DFT results

r2SCAN ΔSCF on r2SCAN+rVV10 geometries run on Si(100)-(2×1):F with F–Si–Si–F dimers, N atom (in C2H6N; bonded to 2 C, and to Si of the surface) of reacted Ti(NMe2)4 (split into C6H18FN3Ti (with F from the slab, with no bond to the surface) and C2H6N (on Si)), θ = 0.85 nm⁻² (remark: not checked against measurements; other products may be lower) finished: core-level N 1s binding-energy shift (relative to N bonded to 2 C and Ti in gaseous Ti(NMe2)4) = 1.37 eV, initial-state part of the N 1s shift (relative to N bonded to 2 C and Ti in gaseous Ti(NMe2)4) = 2.67 eV, final-state (screening) part of the N 1s shift (relative to N bonded to 2 C and Ti in gaseous Ti(NMe2)4) = -1.30 eV
r2SCAN ΔSCF on HSE06 geometries run on pseudomorphic Al0.25Ga0.75N on GaN(0001), N atom (bonded to 4 Ga at 1.91 to 1.97 Å; 2.6 Å from the defect's centre; 1.6 Å into the GaN from the interface at the Ga face (0001) of GaN) at an N vacancy with added F (charge 0; 2.2 Å into the GaN from the interface at the Ga face (0001) of GaN) in a stack (remark: atoms' shifts narrowly missed their lab check; one small model of the interface; the alloy is an ordered stand-in) finished: core-level N 1s binding-energy shift (relative to the mean line inside the GaN without the defect) = 0.05 eV
HSE06 ΔSCF on r2SCAN+rVV10 geometries run on (NH2 + H)/AlN(10-10) (one Al-NH2 bond per top Al, one N-H bond per top N), N atom (bonded to 2 C and Hf; accepting an H bond from N; one of 3 alike) of intact adsorbed Hf(NMe2)4, θ = 1.08 nm⁻² (remark: not checked against measurements) finished: core-level N 1s binding-energy shift (relative to N bonded to 2 C and Hf in gaseous Hf(NMe2)4) = -1.45 eV
PBEsol ΔSCF on r2SCAN geometries run on monoclinic ZrO2 (P21/c), N on O's site next to Ti on Zr's site, charge +3, on the O site with 3 Zr at 2.05 to 2.16 Å, atom: N with 2 O at 1.44 to 1.46 Å, 1 Ti at 1.99 Å and 2 Zr at 2.49 to 2.84 Å, part of the defect (remark: such values missed their lab check) finished: core-level N 1s binding-energy shift (relative to N on O's site at charge -1) = 6.10 eV
r2SCAN ΔSCF on r2SCAN+rVV10 geometries run on (-111)-oriented monoclinic HfO2 after surface hydroxylation (2.3 × 10¹⁴ terminal and 2.3 × 10¹⁴ bridging OH groups/cm²), N atom (in C3H9HfNO; bonded to 2 C and Hf) of the adsorbed product of the step (O)2Hf(NEtMe)2* + H2O → (O)2Hf(NEtMe)(OH)* + HNEtMe (earlier: Hf(NEtMe)4 binds at O-H and loses NEtMe as HNEtMe, then the grafted group loses NEtMe as HNEtMe to another O-H), θ = 0.76 nm⁻² (remark: not checked against measurements; the product may have lower forms) finished: core-level N 1s binding-energy shift (relative to N bonded to 2 C and Hf in gaseous Hf(NEtMe)4) = -0.06 eV